Compound  Symmetry  System  Method  Remark  Formation energy E_f [eV]
CaY8  I4/mmm, tetragonal  point defect N_i^0, supercell of 27 atoms, under yttrium-rich conditions  r²SCAN+D3(BJ)  -  -3.62
TiNb4C4  I4/m  neutral Nb-on-Ti antisite, 36-atom cell, from the pure elements  DFT-HSE06  doubtful: it includes the strain energy of another functional's geometry  0.61